Calculated properties

- Si4B2O11 (P-1, No. 2): DFT-HSE06 computed smallest direct gap 7.29 eV
- CsHf3ZrN5 (cesium hafnium zirconium nitride) (P63mc, No. 186): r²SCAN+rVV10 K_0 173 GPa